Simulation summary

DFT (r2SCAN) run on ilmenite-type NaBiO3 finished: average self-force constant of Na = 49 N/m, average self-force constant of Bi = 454 N/m, average self-force constant of O = 173 N/m
DFT (r2SCAN) run on BaPdMoO6 (space group P312, no. 149) finished: average self-force constant of Ba = 77 N/m, average self-force constant of Pd = 566 N/m, average self-force constant of Mo = 476 N/m, average self-force constant of O = 206 N/m
DFT (r2SCAN) run on Cu2CdSiTeSe3 (space group Cm) finished: average self-force constant of Cu = 60 N/m, average self-force constant of Cd = 78 N/m, average self-force constant of Si = 204 N/m, average self-force constant of Te = 140 N/m, average self-force constant of Se = 135 N/m
r²SCAN+rVV10 run on Cd(H2PO4)2·2H2O (space group P21/c) finished: average self-force constant of Cd = 148 N/m, average self-force constant of H = 220 N/m, average self-force constant of P = 1047 N/m, average self-force constant of O = 435 N/m
DFT (r2SCAN) run on TiFeCoAl (space group F-43m, no. 216) finished: average self-force constant of Ti = 230 N/m, average self-force constant of Fe = 223 N/m, average self-force constant of Co = 207 N/m, average self-force constant of Al = 194 N/m
DFT (r2SCAN) run on CaAs2O6 (space group P6_3/mcm, no. 193) finished: average self-force constant of Ca = 117 N/m, average self-force constant of As = 611 N/m, average self-force constant of O = 283 N/m
DFT (r2SCAN) run on CaAl2P2 (space group P6_3/mmc, no. 194) finished: average self-force constant of Ca = 85 N/m, average self-force constant of Al = 141 N/m, average self-force constant of P = 150 N/m
DFT (r2SCAN) run on Li9NS3 (space group Pm-3m, no. 221) finished: average self-force constant of Li = 60 N/m, average self-force constant of N = 149 N/m, average self-force constant of S = 94 N/m
DFT (r2SCAN) run on BaAuSeF (space group Cmme, no. 67) finished: average self-force constant of Ba = 83 N/m, average self-force constant of Au = 95 N/m, average self-force constant of Se = 117 N/m, average self-force constant of F = 52 N/m
DFT (r2SCAN) run on AgAuTeS3 (space group P2_1/m, no. 11) finished: average self-force constant of Ag = 46 N/m, average self-force constant of Au = 218 N/m, average self-force constant of Te = 146 N/m, average self-force constant of S = 130 N/m
DFT (r2SCAN) run on Cu2FeSiS4 (space group Pmn2_1, no. 31) finished: average self-force constant of Cu = 70 N/m, average self-force constant of Fe = 120 N/m, average self-force constant of Si = 275 N/m, average self-force constant of S = 173 N/m
DFT (r2SCAN) run on Ba2Nb2O7 (space group C2/m) finished: average self-force constant of Ba = 101 N/m, average self-force constant of Nb = 735 N/m, average self-force constant of O = 211 N/m